First-principles data

tetragonal Nb4NiP (P4/mcc) | DFT (r2SCAN) | states at the Fermi level per eV per atom of its element (Nb 4d) 0.82 | states at the Fermi level per eV per atom of its element (Ni 3d) 0.49 | states at the Fermi level per eV per atom of its element (P 3p) 0.077
trigonal La2Pd4InSn (P-3m1) | DFT (r2SCAN) | states at the Fermi level per eV per atom of its element (La 5d) 0.61 | states at the Fermi level per eV per atom of its element (La 4f) 0.068 | states at the Fermi level per eV per atom of its element (Pd 4d) 0.22 | states at the Fermi level per eV per atom of its element (In 5s) 0.045 | states at the Fermi level per eV per atom of its element (In 5p) 0.64 | states at the Fermi level per eV per atom of its element (Sn 5s) 0.026
rhombohedral SrMg2Au2Ge2 (R-3m) | DFT (r2SCAN) | states at the Fermi level per eV per atom of its element (Sr 4d) 0.45 | states at the Fermi level per eV per atom of its element (Au 5d) 0.072 | states at the Fermi level per eV per atom of its element (Ge 4s) 0.019 | states at the Fermi level per eV per atom of its element (Ge 4p) 0.41
cubic AsTe (Fm-3m) | r2SCAN+rVV10 | states at the Fermi level per eV per atom of its element (As 4s) 0.031 | states at the Fermi level per eV per atom of its element (As 4p) 0.55 | states at the Fermi level per eV per atom of its element (Te 5s) 0.055 | states at the Fermi level per eV per atom of its element (Te 5p) 0.29
ZrTi6Bi6 (P6/mmm) | DFT (r2SCAN) | states at the Fermi level per eV per atom of its element (Zr 4d) 0.48 | states at the Fermi level per eV per atom of its element (Ti 3d) 0.71 | states at the Fermi level per eV per atom of its element (Bi 6s) 0.017 | states at the Fermi level per eV per atom of its element (Bi 6p) 0.12
monoclinic La3IrAu2 (C2/m) | DFT (r2SCAN) | states at the Fermi level per eV per atom of its element (La 5d) 0.60 | states at the Fermi level per eV per atom of its element (La 4f) 0.076 | states at the Fermi level per eV per atom of its element (Ir 5d) 0.080 | states at the Fermi level per eV per atom of its element (Au 5d) 0.028
Zr2SnN (P63/mmc) | DFT (r2SCAN) | states at the Fermi level per eV per atom of its element (Zr 4d) 0.63 | states at the Fermi level per eV per atom of its element (Sn 5s) 0.037 | states at the Fermi level per eV per atom of its element (Sn 5p) 0.21 | states at the Fermi level per eV per atom of its element (N 2p) 0.096
CaPdZnSn2 (I-4m2) | DFT (r2SCAN) | states at the Fermi level per eV per atom of its element (Ca 3d) 0.29 | states at the Fermi level per eV per atom of its element (Pd 4d) 0.28 | states at the Fermi level per eV per atom of its element (Zn 3d) 0.013 | states at the Fermi level per eV per atom of its element (Sn 5s) 0.046 | states at the Fermi level per eV per atom of its element (Sn 5p) 0.46